Simulation summary

| compound | space group | case | method | remark | result |
|---|---|---|---|---|---|
| GaAlNP | P3m1 | under 1.5 GPa pressure | DFT-LDA | - | mean atomic volume 15.0 A^3/atom |
| cubic Fe₃O₄ | - | ε_[001] = -3%, uniaxial | HSE06 hybrid DFT | - | calculated E_g 0.00 eV |
| Pd4Se7S | P3m1 | - | r2SCAN+D3(BJ) | - | electronic DOS in a window of about ±0.4 eV centered on the Fermi energy 0.365 states/eV per atom; frequency of the highest optical mode at Γ in the computed cell 285.2 cm⁻¹; PdSe₂–PdS₂ mixing energy (P-3m1 endmembers as reference) 2.056 meV atom⁻¹ |
| Pt₂CuGa | Cmmm | - | HSE06 hybrid DFT | doubtful: it includes the strain energy of another functional's geometry | E_f -0.59 eV/atom |